Within r2SCAN + T-matrix, Cu on Ga's site in wurtzite GaN (space group P63mc) (charge -1, 1 unpaired electron) (remark: not checked against measurements; the defect's scattering is probably a little low; a charged defect's resonance can depend on the cell's size; leaves out scattering by the defect's spin or reorientation) is found to have a lowest resonant phonon-scattering frequency (sharp or broad, from the scattering phase shifts) of 2.6 THz.